DFT results

| Crystal | Case | Method | Remark | Free-surface segregation energy from its most stable form, off the lattice sites beside an empty Co site, in bulk CoSi2 (negative if bound) (solute on the CoSi2 fracture surface) [eV] |
|---|---|---|---|---|
| Zr substituting for Co at the coincidence interface of Si-terminated CoSi2(111) with Ta-terminated WC-type TaN(0001) | one solute atom per 0.86 nm², matched at 7:12 surface cells, rotated by 10.9°, TaN strained by -2.2% and -2.2% | r2SCAN | not checked against measurements; an idealized interface, with no sites tried inside the TaN; the conductor would break within itself first | -2.47 |